DFT results

hexagonal LaGaBi₂ [P6/mmm, hexagonal], Te-on-Bi substitution (next to 4 Bi and 4 La), 1 out of 24 | r²SCAN-L (remark: doubtful: it includes the strain energy of another functional's geometry) | ΔE_sub -0.78 eV
alpha-quartz GeO₂ [P3₁21, trigonal], Fe-on-Ge substitution, 1 out of 9 | r²SCAN (remark: doubtful: two programs disagree under PBEsol) | ΔE_sub 2.33 eV